## Ag at the Σ9 (221)[1-10] symmetric tilt grain boundary in fcc Cu, 1.3 solute atoms per nm²
DFT (PBEsol) results
remark: the same calculation in r2SCAN missed its lab check
energy change on moving the solute from its most stable bulk Cu site to the most stable segregation site (negative if bound): -0.22 eV